Calculated properties

crystal & symmetry & functional & shortest distance from Zn to its first shell of neighbours [Å] & longest distance from Zn to its first shell of neighbours [Å] \\
\hline
MgCd4Zn3O8 & Pm & r2SCAN & 1.960 & 2.003 \\
MgCd3Zn3O7 & #8 & PBE & 1.989 & 2.027 \\
MnZnSe2 & C2/m & PBEsol & 2.646 & 2.648 \\
ordered Mg0.375Zn0.625S & #6 & r2SCAN & 2.327 & 2.376 \\
Cu7Zn & #10 & PBEsol & 2.538 & 2.559 \\
Cd2ZnTe3 & #8 & PBE & 2.688 & 2.743 \\
Zn2SiGeN4 & Pc & PBEsol & 2.012 & 2.050 \\
ZnSiO3 & C2/m & PBE & 1.922 & 2.035 \\
β-Zn2V2O7 & - & PBEsol & 1.991 & 2.276 \\
ordered Mg0.5Zn0.5O & #8 & PBEsol & 1.967 & 1.998 \\
ordered Cd0.8Zn0.2Te & #8 & PBEsol & 2.630 & 2.667 \\